Simulation summary

When a C dangling bond (backed by three Si) with added NH2 near the interface of Al2O3 on 4H-SiC(0001) (1.1 Å into the 4H-SiC from interface 2, the C face, (000-1), of 4H-SiC against Al2O3) is calculated with HISS (remark: one site in one model; the site was built around H, so may be tight; a lower structure may be missing; the passivant also bonds to other atoms; its depth differs with its charge; not checked against measurements), the passivation reaction energy (negative if exothermic) exchanging atoms with N2 molecules and H2 molecules (Fermi level at mid-gap of 4H-SiC) is -0.73 eV and the defect passivation reaction energy from NH3 evolving 1/2 H2, exothermic negative, EF at midgap of 4H-SiC is 0.50 eV.

When an O vacancy with added NH near the interface of Al2SiO5 on GaN(0001) (0.8 Å into the amorphous Al2SiO5 from interface 1, the Ga face, (0001), of GaN against Al2SiO5) is calculated with HISS (remark: one site in one model; a lower structure may be missing; not checked against measurements), the passivation reaction energy (exothermic negative), exchanging atoms with N2 and H2 gas molecules, Fermi level at mid-gap of GaN is -0.60 eV and the passivation reaction energy (negative if exothermic) from NH3, releasing H2 (Fermi level at mid-gap of GaN) is 0.63 eV.

We ran HISS on an O vacancy with added NH near the interface of amorphous Al2O3 on amorphous InGaZnO4 (1.5 Å into the amorphous InGaZnO4 from interface 1) (remark: one site in one model; a nearby site is lower; a lower state of another sort isn't counted; a lower structure may be missing; the passivant doesn't stay bonded at the defect; includes a wider rearrangement of the stack; an unsure charge correction; not checked against measurements) and found that its defect passivation energy versus isolated N2 and H2 molecules, negative if exothermic, EF at mid-gap of amorphous InGaZnO4 is -1.87 eV and its passivation reaction energy ΔE (reactant NH3, product H2, negative if exothermic), EF at amorphous InGaZnO4 midgap is -0.64 eV.

We ran HSE06+D3(BJ) on V_O with NH added near the interface between amorphous Al2O3 and monolayer MoS2 (1.5 Å into the amorphous Al2O3 from interface 1) (remark: one site in one model; includes a wider rearrangement of the stack; a lower structure may be missing; not checked against measurements) and found that its passivation reaction energy (negative if exothermic) exchanging atoms with N2 molecules and H2 molecules (Fermi level at mid-gap of monolayer MoS2) is -0.15 eV and its passivation reaction energy (negative if exothermic) from NH3, releasing H2 (Fermi level at mid-gap of monolayer MoS2) is 0.97 eV.

We ran HSE06 on an O vacancy with added NH near the interface of amorphous La2O3 on amorphous SiO2 (0.5 Å into the amorphous La2O3 from interface 1) (remark: one site in one model; not checked against measurements) and found that its defect passivation energy versus isolated N2 and H2 molecules, negative if exothermic, EF at mid-gap of amorphous La2O3 is -2.48 eV and its passivation reaction energy ΔE (reactant NH3, product H2, negative if exothermic), EF at amorphous La2O3 midgap is -1.37 eV.